r²SCAN+rVV10 run on alpha-cristobalite SiO2 (101) surface carrying 4.9 × 10¹⁴ single silanols/cm², band of the Si-O stretch of OH bonded to Si (mixed with the motion of the slab's own bonds; bend of OH bonded to Si; the higher in wavenumber of 2 such; 2 modes per cell) at the reacting site after the step O-H* + SiMe3(NEt2) → O-SiMe2(NEt2)* + CH4, 1.6 nm² per periodic cell (remark: such values missed their lab check in r2SCAN+rVV10; the product may have lower forms) finished: harmonic wavenumber (intensity-weighted mean) = 968 cm-1, harmonic wavenumber with D in place of H = 952 cm-1